Q: What does r2SCAN give for wurtzite boron phosphide (uniaxial strain ε = -1.2% along [0001])?
A: The a is 3.192 Å, the length of lattice vector c is 5.232 Å, the crystallographic density Dx is 3.005 g cm⁻³, the mean NN distance is 1.956 Å, the shortest B nearest-neighbour distance is 1.956 Å and the longest B bond length in the first coordination shell is 1.962 Å.
Experiment gives unstrained BP (cubic, F-43m) a density of 2.9 g/cm³ (298 K).